Calculated properties

## gaseous SnF(OH)2⁻, singlet, anion of: fluorodihydroxotin
ωB97X-D3(BJ) results
ZPE: 0.737 eV
lowest harmonic vibrational frequency: 122 cm⁻¹
highest ν<sub>harm</sub>: 3865 cm⁻¹

## gaseous Cu(acac)(PH3)⁺, doublet, cation of: (acetylacetonato)(phosphine)copper
ωB97X-D3(BJ) results
ZPE: 3.854 eV

## gaseous HfCl4(PH3)⁺, doublet, cation of: tetrachloro(phosphine)hafnium
ωB97X-D3(BJ) results
ZPE: 0.883 eV

## gaseous GaH3(NH3)⁺, doublet, in loosely held pieces, cation of: amminetrihydridogallium
ωB97X-D3(BJ) results
ZPE: 1.665 eV
lowest harmonic vibrational frequency: 39 cm⁻¹
highest ν<sub>harm</sub>: 3535 cm⁻¹

## gaseous GaMe(OSiMe3), name: methyl(trimethylsiloxo)gallium
ωB97X-D3(BJ) results
ZPE: 4.108 eV

## gaseous SiCpMe⁻, doublet, rearranged, anion of: (cyclopentadienyl)(methyl)silicon
ωB97X-D3(BJ) results
ZPE: 3.221 eV

## gaseous AlH3(AsH3), name: (arsine)trihydridoaluminium
ωB97X-D3(BJ) results
ZPE: 1.222 eV
lowest harmonic vibrational frequency: 114 cm⁻¹
highest ν<sub>harm</sub>: 2344 cm⁻¹

## gaseous ZrCl4(C2H4), name: tetrachloro(ethylene)zirconium
ωB97X-D3(BJ) results
ZPE: 1.610 eV

## gaseous Si(NiPr2)⁺, singlet, cation of: (diisopropylamido)silicon
ωB97X-D3(BJ) results
ZPE: 5.347 eV

## gaseous SnCl2(OtBu)⁺, singlet, cation of: (tert-butoxo)dichlorotin
ωB97X-D3(BJ) results
remark: the ion is at best metastable
ZPE: 3.508 eV

## gaseous Hthd⁺, doublet, cation of: 2,2,6,6-tetramethyl-3,5-heptanedione (enol)
ωB97X-D3(BJ) results
ZPE: 7.948 eV

## gaseous ReO2H⁻, doublet, anion of: hydridodioxorhenium
ωB97X-D3(BJ) results
ZPE: 0.319 eV

## gaseous InH3(NCMe)⁻, doublet, in loosely held pieces, anion of: (acetonitrile)trihydridoindium
ωB97X-D3(BJ) results
ZPE: 1.681 eV

## gaseous MgH(OH)⁺, doublet, rearranged, cation of: hydrido(hydroxo)magnesium
ωB97X-D3(BJ) results
ZPE: 0.654 eV

## gaseous BMe2(NH2), name: aminodimethylborane
ωB97X-D3(BJ) results
ZPE: 2.870 eV

## gaseous Hf(tBu)(OMe)3, name: (tert-butyl)trimethoxohafnium
ωB97X-D3(BJ) results
ZPE: 6.659 eV